Simulation summary

According to vdW-DF3-opt1, hafnium-site zirconium in Hf₂TaPt₉ [P4/mmm] (substitution level 1/4) (remark: doubtful: it includes the strain energy of another functional's geometry) has a substitutional energy of 0.19 eV.
At the PBEsol level, the (0 1 0) Sc₄N₂Se₃ surface [C2/m] (5.5 Å slab) shows a surface energy γ of 1.24 J/m².
At the LDA level, magnesium-site bismuth in bridgmanite (MgSiO₃) [Pnma] (substitution level 1/8) shows a total spin moment per cell of 0.945 μ_B and a max. atomic spin moment m_s of 0.520 μ_B.
At the optB88-vdW level, ordered Ta₀.₅Nb₀.₅C [P-3m1] (remark: doubtful) shows a density of electronic states g(E) within roughly 0.4 eV on either side of the Fermi level of 0.393 states/eV per atom.
According to r2SCAN, a neutral Fe vacancy in Ba2TiFeO6 [Fm-3m] (40-atom cell, from the pure elements) has a ΔE_f of 7.93 eV.
At the r2SCAN level, selenium-site tellurium (3-fold site) in Mo₄GaSe₈ [I-4m2] (substitution level 1/16) shows a doped-site bond distance d_avg, averaged over the 3 nearest neighbours of 2.612 Å.
According to SOGGA, a neutral vacant barium site in BaYF₅ [P4/mmm] (periodic cell with 28 atoms) has a total spin moment per cell of 2 μ_B and a max. atomic spin moment m_s of 0.262 μ_B.
According to r2SCAN, a neutral vacant selenium site (site 2 of 4) in a sheet of ordered In₀.₂₅Ga₀.₇₅Se (periodic cell with 32 atoms) (remark: doubtful) has a VBM depth below vacuum of 5.75 eV.